[HSE06 (partly with r²SCAN force constants) + T-matrix and Boltzmann transport] 4H-SiC, In(Si) center, 4H, hexagonal silicon site, -1 charge state, defect density 1e20 cm⁻³, electron-phonon scattering neglected (remark: the same calculation in r2SCAN missed its lab check on dopants that give free carriers; the defect's scattering is probably a little low; from a small supercell, whose images affect the defect strongly): average phonon-defect scattering rate at 2 THz due to force-constant changes only = 0.034 ns⁻¹, average phonon-defect scattering rate at 3 THz due to force-constant changes only = 0.19 ns⁻¹, average phonon-defect scattering rate at 4 THz due to force-constant changes only = 0.78 ns⁻¹, average phonon-defect scattering rate at 6 THz due to force-constant changes only = 11 ns⁻¹, average phonon-defect scattering rate at 8 THz due to force-constant changes only = 87 ns⁻¹, average phonon-defect scattering rate at 12 THz due to force-constant changes only = 41 ns⁻¹
[HSE06 (partly with r²SCAN force constants) + T-matrix and Boltzmann transport] diamond (C), Cu(i) center, charge state +1, free-carrier scattering neglected, defect concentration 1 × 10²⁰ cm⁻³ (remark: the same calculation in r2SCAN missed its lab check on dopants that give free carriers; from a small supercell, whose images affect the defect strongly): average phonon-defect scattering rate at 4 THz due to force-constant changes only = 130 ns⁻¹, average phonon-defect scattering rate at 6 THz due to force-constant changes only = 1900 ns⁻¹, average phonon-defect scattering rate at 8 THz due to force-constant changes only = 450 ns⁻¹, average phonon-defect scattering rate at 12 THz due to force-constant changes only = 160 ns⁻¹, average phonon-defect scattering rate at 16 THz due to force-constant changes only = 240 ns⁻¹, average phonon-defect scattering rate at 24 THz due to force-constant changes only = 240 ns⁻¹
[PBEsol (partly with r²SCAN force constants) + T-matrix and Boltzmann transport] wurtzite GaN, B(Ga) center, electrically neutral, 1x10^20 defects/cc (remark: the same calculation in r2SCAN missed its lab check; from a small supercell, whose images affect the defect strongly): average phonon-defect scattering rate at 1 THz due to force-constant changes only = 0.020 ns⁻¹, average phonon-defect scattering rate at 1.5 THz due to force-constant changes only = 0.10 ns⁻¹, average phonon-defect scattering rate at 2 THz due to force-constant changes only = 0.36 ns⁻¹, average phonon-defect scattering rate at 3 THz due to force-constant changes only = 2.2 ns⁻¹, average phonon-defect scattering rate at 4 THz due to force-constant changes only = 11 ns⁻¹, average phonon-defect scattering rate at 6 THz due to force-constant changes only = 41 ns⁻¹
[r²SCAN + T-matrix and Boltzmann transport] diamond-cubic Ge (Fd-3m), interstitial H, charge +1, no free-carrier scattering, 1e20 defects/cm³ (remark: this method missed its lab check on dopants that give free carriers; rough, as an atom is too loosely held to be harmonic): average phonon-defect scattering rate at 0.5 THz due to force-constant changes only = 0.0035 ns⁻¹, average phonon-defect scattering rate at 1 THz due to force-constant changes only = 0.059 ns⁻¹, average phonon-defect scattering rate at 1.5 THz due to force-constant changes only = 0.72 ns⁻¹, average phonon-defect scattering rate at 2 THz due to force-constant changes only = 33 ns⁻¹, average phonon-defect scattering rate at 3 THz due to force-constant changes only = 13 ns⁻¹, average phonon-defect scattering rate at 4 THz due to force-constant changes only = 3.9 ns⁻¹
[r²SCAN + T-matrix and Boltzmann transport] β-Ga2O3 (C2/m, no. 12), Nb(Ga) center, Ga_oct site, charge state +2, n_def = 1 × 10²⁰ cm⁻³, scattering by free carriers not included (remark: this method missed its lab check on dopants that give free carriers; the defect's scattering is probably a little low): average phonon-defect scattering rate at 1.5 THz due to force-constant changes only = 3.2 ns⁻¹, average phonon-defect scattering rate at 2 THz due to force-constant changes only = 16 ns⁻¹, average phonon-defect scattering rate at 3 THz due to force-constant changes only = 110 ns⁻¹, average phonon-defect scattering rate at 4 THz due to force-constant changes only = 92 ns⁻¹, average phonon-defect scattering rate at 6 THz due to force-constant changes only = 76 ns⁻¹
[r²SCAN + T-matrix and Boltzmann transport] cubic BAs (F-43m), interstitial P, charge -1, no free-carrier scattering, 1e20 defects/cm³ (remark: this method missed its lab check on dopants that give free carriers): average phonon-defect scattering rate at 1.5 THz due to force-constant changes only = 0.36 ns⁻¹, average phonon-defect scattering rate at 2 THz due to force-constant changes only = 1.3 ns⁻¹, average phonon-defect scattering rate at 3 THz due to force-constant changes only = 16 ns⁻¹, average phonon-defect scattering rate at 4 THz due to force-constant changes only = 93 ns⁻¹, average phonon-defect scattering rate at 6 THz due to force-constant changes only = 73 ns⁻¹, average phonon-defect scattering rate at 8 THz due to force-constant changes only = 76 ns⁻¹
[PBEsol (partly with r²SCAN force constants) + T-matrix and Boltzmann transport] ZnInGaO4 (R3m, no. 160), Se(O) center, ordered model, O site with 1 Ga and 3 Zn nearest neighbors, neutral defect density 1e20 cm⁻³ (remark: the same calculation in r2SCAN missed its lab check; the real, disordered material conducts heat much less well): average phonon-defect scattering rate at 0.5 THz due to force-constant changes only = 0.0098 ns⁻¹, average phonon-defect scattering rate at 1 THz due to force-constant changes only = 0.20 ns⁻¹, average phonon-defect scattering rate at 1.5 THz due to force-constant changes only = 1.6 ns⁻¹, average phonon-defect scattering rate at 2 THz due to force-constant changes only = 18 ns⁻¹, average phonon-defect scattering rate at 3 THz due to force-constant changes only = 61 ns⁻¹, average phonon-defect scattering rate at 4 THz due to force-constant changes only = 50 ns⁻¹
[HSE06 (partly with r²SCAN force constants) + T-matrix and Boltzmann transport] MgO (Fm-3m, no. 225), Ge(Mg) center, charge state +2, free-carrier scattering neglected, defect concentration 1 × 10²⁰ cm⁻³ (remark: the same calculation in r2SCAN missed its lab check on dopants that give free carriers; the defect's scattering is probably a little low): average phonon-defect scattering rate at 2 THz due to force-constant changes only = 0.20 ns⁻¹, average phonon-defect scattering rate at 3 THz due to force-constant changes only = 0.94 ns⁻¹, average phonon-defect scattering rate at 4 THz due to force-constant changes only = 2.5 ns⁻¹, average phonon-defect scattering rate at 6 THz due to force-constant changes only = 35 ns⁻¹, average phonon-defect scattering rate at 8 THz due to force-constant changes only = 89 ns⁻¹, average phonon-defect scattering rate at 12 THz due to force-constant changes only = 140 ns⁻¹